Calculated properties

When the reaction O-H* + HfI4 → O-HfI3* + HI at a full inhibitor layer of (dimethylamino)trimethylsilane (bound by SiMe3(NMe2) + H* → SiC3H9* + C2H7N; 2.8 per nm²), less one molecule per cell, on amorphous SiO<sub>2</sub> with 4.1×10¹⁴ OH/cm² (1.45 nm² surface unit cell, gas-phase pressure of 10 Pa) is calculated with transition-state theory on r2SCAN+rVV10 (remark: not checked against measurements; one patch of a glass that a learned potential made; the slab has a lower form; with estimated vibrations), the log10 of the desorption rate constant of the gaseous product in s⁻¹ at 250 °C is 12.1 and the lg of the reactive collision probability at the surface at 250 °C is -4.5.